DFT results

According to ωB97X-D3(BJ), the bimolecular gas-phase insertion step GeH2 + NbF5 → Nb(GeH2F)F4 (remark: the bond is only partly broken in the product) has a Nb-F distance (broken bond, in the product) of 2.22 Å, a Nb-F Mayer bond order (broken bond, in the product) of 0.30, a Nb-Ge distance (new bond in the product) of 2.59 Å, a Nb-Ge Mayer bond order (new bond in the product) of 0.89, a Ge-F distance (new bond in the product) of 1.88 Å and a Ge-F Mayer bond order (new bond in the product) of 0.57.
According to HSE, the Va_{O}-Y_{Al} associate in α-alumina [R-3c] (charge +1, spin 1/2, about C1 symmetry, nucleus: O with 4 Al at 1.91 to 1.98 Å, 4.24 Å from the atom with the most spin) has a net p spin on the atom (in its PAW sphere) of 0.018 electrons.